{"formula": "La3AsP", "sg": "#12", "xc": "DFT (LDA)", "near-Fermi-level density of states (DOS, window half-width ≈ 0.4 eV) [states/eV per atom]": 0.898}
{"formula": "In2AlGa3P6", "sg": "#1", "xc": "DFT (r2SCAN)", "ε_s": 11.6}
{"formula": "rhombohedral barium bismuthate", "sg": "#148", "xc": "DFT (r2SCAN)", "E_f [eV atom⁻¹]": -1.99}
{"formula": "AlSiCN", "sg": "#156", "case": "-1.5% biaxial strain in the (11-20) plane", "xc": "DFT-PBEsol", "V/N [A^3/atom]": 10.2}
{"formula": "BaMg2O3", "sg": "#71", "case": "at 8 GPa", "xc": "DFT (r2SCAN)", "ε_s": 12.7}
{"formula": "Ti2VMoN4", "sg": "#187", "xc": "DFT (r2SCAN)", "E_f [eV atom⁻¹]": -1.28}
{"formula": "In4Ga2NPSb4", "sg": "#25", "xc": "hybrid DFT (HSE06)", "computed electronic band gap [eV]": 0.00}
{"formula": "ordered Mg0.5Cd0.25Zn0.25Te0.5Se0.5", "sg": "#25", "xc": "HISS", "computed electronic band gap [eV]": 2.51}
{"formula": "Zr4AgGa", "sg": "#97", "case": "-2.4% uniaxial strain along [100], other dimensions held", "xc": "hybrid DFT (HSE06)", "computed electronic band gap [eV]": 0.00}
{"formula": "NaInSeTe", "sg": "#160", "xc": "DFT (r2SCAN)", "V/N [A^3/atom]": 35.0}
{"formula": "PbSi7C2Ge6", "sg": "#44", "case": "+1.6% uniaxial strain along [001], other dimensions held", "xc": "MACE-MPA-0 (machine-learned potential)", "remark": "without LO-TO splitting", "top zone-centre optical mode [cm-1]": 465}
{"formula": "ZrVAl2", "sg": "#139", "xc": "hybrid DFT (HSE06)", "near-Fermi-level density of states (DOS, window half-width ≈ 0.2 eV) [states/eV per atom]": 0.392, "mean Fermi speed [10⁵ m/s]": 5.260}
{"formula": "PtAl6", "sg": "#12", "xc": "DFT (r2SCAN)", "V/N [A^3/atom]": 15.4}
{"formula": "TiPdAu", "sg": "#107", "case": "-1.5% biaxial strain in the (110) plane, other dimensions held", "xc": "DFT-PBEsol", "near-Fermi-level density of states (DOS, window half-width ≈ 0.2 eV) [states/eV per atom]": 0.496, "mean Fermi speed [10⁵ m/s]": 3.753, "strain-induced change in total energy [meV atom⁻¹]": 10.62, "mean in-plane stress (negative in compression) [GPa]": -7.634}
{"formula": "SrCaAg3In", "sg": "Cm", "xc": "DFT (r2SCAN)", "V/N [A^3/atom]": 25.3}
{"formula": "NaAuBaSe2", "sg": "#13", "case": "on the lattice of NaAuPbSe2", "xc": "DFT (r2SCAN)", "avg. NN distance r_NN [angstrom]": 2.667, "mean distance d_avg of the 6 nearest atoms from the Ba site [angstrom]": 3.216}
{"formula": "rock-salt hafnium nitride", "case": "+1.8% shear strain between [001] and [110]", "xc": "DFT (r2SCAN)", "near-Fermi-level density of states (DOS, window half-width ≈ 0.2 eV) [states/eV per atom]": 0.295, "mean Fermi speed [10⁵ m/s]": 11.12, "strain-induced change in total energy [meV atom⁻¹]": 1.583, "shearing stress (τ) [GPa]": 2.396}
{"formula": "ordered Rb2S0.5Se0.5", "sg": "#123", "xc": "DFT-PBEsol", "E_f [eV atom⁻¹]": -1.04}
{"formula": "ordered BaSe0.25Te0.75", "sg": "#65", "xc": "DFT (r2SCAN)", "lowest optical phonon frequency at Γ (imaginary shown as negative) [cm-1]": 44.74, "lattice thermal conductivity (κ_xx + κ_yy + κ_zz)/3 at 300 K [W/(m·K)]": 4.096, "mean κ_lat of the monoisotopic crystal at T = 300 K [W/(m·K)]": 4.157}
{"formula": "ZrSe", "sg": "#129", "xc": "r2SCAN+D3(BJ)", "near-Fermi-level density of states (DOS, window half-width ≈ 0.4 eV) [states/eV per atom]": 0.555}
{"formula": "LaHfIr2", "sg": "#123", "xc": "hybrid DFT (HSE06)", "bulk modulus B [GPa]": 152}
{"formula": "CoAu", "sg": "#129", "xc": "DFT-PBEsol", "V/N [A^3/atom]": 13.8}
{"formula": "ordered Zr0.5Ti0.5Br4", "sg": "#3", "xc": "r2SCAN+D3(BJ)", "remark": "doubtful", "electron effective mass [m₀]": 4.20}
{"formula": "Sc2GeSe", "sg": "R-3m", "case": "+2.25% shear strain between [0001] and [1-100]", "xc": "hybrid DFT (HSE06)", "computed electronic band gap [eV]": 0.00}
{"formula": "TaReS3Te", "sg": "#156", "xc": "r2SCAN+D3(BJ)", "near-Fermi-level density of states (DOS, window half-width ≈ 0.2 eV) [states/eV per atom]": 0.449, "spin polarization P close to the Fermi level [%]": -18.96, "maximum atom-resolved spin moment [μ_B]": 0.346}
{"formula": "ordered Mg0.5Zn0.5PtO3", "sg": "#146", "xc": "r2SCAN+D3(BJ)", "electron effective mass [m₀]": 1.34}
{"formula": "Sr3Ca3Co2CuAl3", "sg": "#8", "xc": "DFT-PBEsol", "longitudinal wave speed c_L in a polycrystal [km/s]": 3.594, "isotropic aggregate V_S [km/s]": 1.772, "Debye temperature (elastic) [K]": 192.7}
{"formula": "ScZr2Al", "sg": "#123", "xc": "DFT (LDA)", "C13 [GPa]": 76.42, "C33 [GPa]": 128.5, "C44 [GPa]": 64.08, "Poisson's ratio (Voigt–Reuss–Hill average)": 0.305, "longitudinal wave speed c_L in a polycrystal [km/s]": 5.336, "isotropic aggregate V_S [km/s]": 2.827}
{"formula": "ordered Ga0.25Sc0.75N", "sg": "#12", "xc": "hybrid DFT (HSE06)", "average bond length from Sc to its 6 closest atoms [angstrom]": 2.222}
{"formula": "HgSe (mercury selenide)", "sg": "#136", "case": "on the lattice of HgS", "xc": "DFT-PBEsol", "computed electronic band gap [eV]": 0.00, "expt.": "unstrained HgSe (F-43m): band gap 0.0 eV (zero-gap material)"}
{"formula": "ordered Mg0.5Zn0.5Te0.25S0.75", "sg": "#8", "xc": "r2SCAN+D4", "V/N [A^3/atom]": 23.1}
{"formula": "Ca8Zn3Ag", "sg": "P422", "xc": "AM05", "near-Fermi-level density of states (DOS, window half-width ≈ 0.4 eV) [states/eV per atom]": 0.882}